Computed values

| compound | space group | theory | theoretical band gap [eV] |
|---|---|---|---|
| SnGe5S2Te4 | Cm | HSE06 | 0.70 |